Calculated properties

r²SCAN gives the F-43m phase of InAs with Y-for-In substitution at 6.25% of the In positions (doping level 1.1×10²¹ cm⁻³) (periodic doping, neutral charge state, lattice vectors held at pristine r2SCAN+rVV10 values, SOC off) (remark: not checked against measurements) an average energy of the resonant Y d level in the conduction band (VBM = 0) of 2.29 eV, a conduction-band Y d-level bottom (VBM set to zero) of 2.01 eV, an energy above the valence band edge of the top of the Y d level in the conduction band of 2.55 eV, an electron filling of the yttrium d level resonant with the conduction band of 0.0 % and a weight on the Y site of the Y d level in the CB of 35 %.